When monoclinic Fe<sub>5</sub>CoPtNi<sub>5</sub> [Cm, monoclinic] is calculated with MACE-MPA-0 (machine-learned potential), the bulk modulus K is 189 GPa.

When tetragonal MgAgCu<sub>2</sub> [I-4m2, tetragonal] is calculated with MACE-MPA-0 (machine-learned potential), the bulk modulus K is 85 GPa.

We ran r²SCAN on monoclinic Ca<sub>2</sub>Al<sub>2</sub>SiGeO<sub>8</sub>F<sub>2</sub> [C2, monoclinic] and found that its bulk modulus K is 132 GPa.

When orthorhombic TaWMo<sub>4</sub> [Cmmm, orthorhombic] is calculated with EAM (force field), the bulk modulus K is 268 GPa.

When monoclinic BaCuCrTe<sub>3</sub> [P2<sub>1</sub>/m, monoclinic] is calculated with SevenNet-0 (machine-learned potential), the bulk modulus K is 37 GPa.

We ran PET-OMat-S (machine-learned potential) on tetragonal Fe<sub>2</sub>Al [I4/mmm, tetragonal] and found that its bulk modulus K is 118 GPa.

When monoclinic In<sub>3</sub>GaTeSe<sub>2</sub>S [Pm, monoclinic] is calculated with PET-OMAD-S+D3(BJ) (machine-learned potential), the bulk modulus K is 33 GPa.

We ran PET-OMat-S (machine-learned potential) on tetragonal TiCo<sub>8</sub> [I4/mmm, tetragonal] and found that its bulk modulus K is 179 GPa.

We ran PET-OMat-S (machine-learned potential) on HfTaNiSi2 [C2/m] and found that its bulk modulus K is 185 GPa.

We ran PET-OMat-S (machine-learned potential) on cubic Sr<sub>2</sub>UNiO<sub>6</sub> [Fm-3m, cubic] and found that its bulk modulus K is 117 GPa.

We ran GGA-PBEsol on CuFeCoGe2 [Pmma] and found that its bulk modulus K is 191 GPa.

When PtPd2Te3Se3 [R3] is calculated with rVV10, the bulk modulus K is 60 GPa.